First-principles data

NbMoS3Se (space group P3m1), at 1 GPa by r2SCAN+D3(BJ) → ΔV/V_0 -2.078 %
anatase titanium(IV) oxide (space group I41/amd, no. 141), at p = 4 GPa by DFT-PBEsol → ΔV/V_0 -2.152 %